First-principles data

Within HISS, C on O's site in HfZrO4 [Pc] (on the O site with 2 Hf + 2 Zr neighbours at a mean 2.19 Å, net spin 1 μB at charge +5 and 0 μB at charge +4) (remark: it has rearranged away from the named sites; one charge is never the lowest (negative U); an unsure charge correction; a lower structure may be missing; this method missed its lab check) is found to have a transition level above valence band (+5/+4) of 2.31 eV and a transition level below conduction band (+5/+4) of 4.19 eV.

Within HSE06 hybrid DFT, the v(Si)-Te(Si) complex in Si-I (ground-state structure at each charge state q) (remark: the spin is unsure) is found to have a transition level above valence band (+1/0) of 0.52 eV, a pressure coefficient of the transition level's height above the valence band (+1/0) of 7 meV/GPa and a pressure coefficient of the transition level's depth below the conduction band (+1/0) of -25 meV/GPa.

Pt(Ga) in zincblende GaP [F-43m] (ground-state structure at each charge state q) was studied in HSE06 hybrid DFT (remark: the spin is unsure; not checked against measurements), where its transition level above valence band (+1/0) equals 0.29 eV, its pressure coefficient of the transition level's height above the valence band (+1/0) equals 2 meV/GPa and its pressure coefficient of the transition level's depth below the conduction band (+1/0) equals -22 meV/GPa.

Within r2SCAN meta-GGA, a substitutional Mn atom in diamond (C) (net spin 2 μB at charge +1 and 1 μB at charge 0) (remark: this method missed its lab check) is found to have a transition level above valence band (+1/0) of 1.04 eV and a transition level below conduction band (+1/0) of 3.32 eV.

Within r2SCAN meta-GGA, the v(Ga)-W(In) complex in InGaZnO₄ [P2/m] (cation-ordered model, 6-fold O-coordinated In site, mean neighbour distance 2.19 Å, spin moment 2 μB at charge +2 and 1 μB at charge +1) (remark: one charge would lose its carrier to a band; this method missed its lab check) is found to have a transition level above valence band (+2/+1) of -0.09 eV and a transition level below conduction band (+2/+1) of 1.88 eV.

Within r²SCAN+rVV10, substitutional Nb on the Pd site in a freestanding pentagonal PdSe₂ monolayer (remark: the same atoms are lower as another defect; such values missed their lab check) is found to have a transition level above valence band (0/-1) of 1.39 eV, a transition level below conduction band (0/-1) of 0.22 eV, a transition level relative to the vacuum level (0/-1) of -4.22 eV, a transition level above valence band (-1/-2) of 2.57 eV, a transition level below conduction band (-1/-2) of -0.96 eV and a transition level relative to the vacuum level (-1/-2) of -3.04 eV.

the Al adatom defect in free-standing monolayer GaTe was studied in r²SCAN+rVV10+SOC (remark: depends on the cell's size; the same atoms are lower as another defect; such values missed their lab check), where its transition level above valence band (0/-1) equals 1.87 eV, its transition level below conduction band (0/-1) equals -0.16 eV and its transition level relative to the vacuum level (0/-1) equals -3.54 eV.

Within DD-r²SCAN, the Mg(Si)-B(C) complex in 4H-SiC (ground-state structure at each charge state q) (remark: the pair may not be bound; not checked against measurements) is found to have a transition level above valence band (-2/-3) of 3.25 eV, a pressure coefficient of the transition level's height above the valence band (-2/-3) of 5 meV/GPa and a pressure coefficient of the transition level's depth below the conduction band (-2/-3) of -2 meV/GPa.